First-principles data

## BiScCd$_2$O$_6$ (#146)
DFT (PBEsol) results
enthalpy of formation: -1.66 eV/atom

## Zr2CN4 (P-3m1)
DFT (PBEsol) results
remark: without LO-TO splitting
top zone-centre optical mode: 2115 cm^-1

## MgCa$_2$S$_3$ (#164)
HSE06 hybrid DFT results
calculated minimum direct band gap: 4.455 eV

## Zr2TiCu (P4/mmm)
PET-MAD-S 1.6 (machine-learned potential) results
remark: doubtful: it relaxed to a cell whose proportions differ from the given one's by over 8%
lowest zone-center optical phonon frequency (negative if imaginary): 118.2 cm^-1

## KNaCd2As2 (P4mm)
LAK results
calculated energy gap: 0.64 eV

## SnCoCl$_5$F (#1), under 2 GPa
DFT (PBEsol) results
lowest zone-center optical phonon frequency (negative if imaginary): 82.36 cm^-1

## BaLi$_2$S$_2$ (#164)
PET-OMat-S+D3(BJ) (machine-learned potential) results
enthalpy of formation: -1.72 eV/atom

## InCu (#191)
SCAN results
N(E) within ~0.2 eV of E$_F$: 0.309 states/eV per atom

## CoFeCrGe (#216)
DFT (PBEsol) results
remark: doubtful
enthalpy of formation: -0.06 eV/atom

## ordered In$_{0.5}$Ga$_{0.5}$Sb (#115), 4/4 SL
DFT (PBEsol) results
calculated energy gap: 0.00 eV
experimental value: In0.5Ga0.5Sb (alloy, F-43m): band gap 0.43 eV

## MoB2 (P63/mmc)
PET-OMat-S (machine-learned potential) results
c$_{44}$: 213.3 GPa
Poisson's ratio ν$_H$ in the Hill approximation: 0.216
polycrystalline longitudinal sound velocity: 9.185 km s⁻¹
polycrystalline transverse sound velocity: 5.529 km s⁻¹
Debye temperature from elastic constants: 868.8 K
experimental value: MoB2 (phase not stated): Debye temperature 534 K (calorimetric, low-temperature heat capacity)

## NiMg$_2$O$_3$ (#71)
DFT-LDA results
magnetic moment per atom: 0.00 μB/atom